Calculated properties

We ran r2SCAN on orthorhombic Co₂ReTaB₂ [Pmn2₁] (no spin) and found that its modulus of elasticity in shear is 195 GPa and its Young's modulus is 491 GPa.